According to DFT-r2SCAN, F(O)–F(i) in monoclinic ZrO2 in P2_1/c (charge 0, on the O site with 3 Zr at 2.05 to 2.16 Å, atom: Zr with 6 O at 2.05 to 2.33 Å and 2 F at 2.31 to 2.44 Å, 2.3 Å from the defect) has a net Bader charge on Zr in the ground state of 2.69 e and a Zr Bader charge variation ΔQ with respect to the perfect lattice of 0.03 e. At the DFT-r2SCAN level, the H(i) defect in ordered Hf0.5Zr0.5O2 in Pc (polar orthorhombic phase, Hf and Zr in alternate (001) planes, charge +1, atom: Zr with 7 O at 2.02 to 2.32 Å, 4.3 Å from the defect) shows a net Bader charge on Zr in the ground state of 2.67 e and a Zr Bader charge variation ΔQ with respect to the perfect lattice of 0.00 e. According to r2SCAN on r2SCAN+rVV10 geometries, a Zr atom (in Cl2H2NZr; bonded to N and 2 Cl, and to 2 O of the surface) of the adsorbed product of the step O-ZrCl3* + NH3 → O-ZrCl2(NH2)* + HCl (earlier: ZrCl4 binds at O-H and loses Cl as HCl) on (101)-oriented α-cristobalite SiO2 with a single-silanol surface concentration of 4.9 × 10¹⁴ cm⁻² (areal coverage of 0.61 per square nanometer) (remark: the product may have lower forms) has a net Bader charge of the zirconium atom in the ground state of 2.51 e, a final-state partial charge on Zr from Bader analysis, including the charge of the core hole of 2.50 e and a ΔN_Bader of the adsorbate (core-hole state minus ground state, overestimates charge transfer) of 0.33. At the r2SCAN+rVV10 level, Zr single atom on freestanding graphene with a one-hexagon pore whose 6 edge atoms are singly passivated by H (relaxed adsorption geometry) shows a Q_B(Zr) of 1.04 e, a Hirshfeld moment on Zr of 1.74 Bohr magnetons, a total magnetic moment of 2 Bohr magnetons and a d_min(Zr–C) of 2.34 angstrom. According to DFT-r2SCAN, Zr on Ru's site at the coherent twin boundary on (111) in Ru in Fm-3m has a zirconium Bader net charge at the nearest site to the fault plane of 1.58 e, a nearest-neighbor distance of Zr on the site nearest the fault plane of 2.719 angstrom, a Bader charge of Zr far from the fault of 1.60 e, a nearest-neighbor distance of Zr far from the fault of 2.756 angstrom and a relaxation volume far from the fault of 7.6 Å³. At the DFT-r2SCAN level, the V(O) defect in ZrSiO4 in I4_1/amd (charge +2, atom: Zr with 7 O at 2.01 to 2.29 Å, 2.3 Å from the defect) shows a net Bader charge on Zr in the ground state of 2.72 e and a Zr Bader charge variation ΔQ with respect to the perfect lattice of -0.03 e.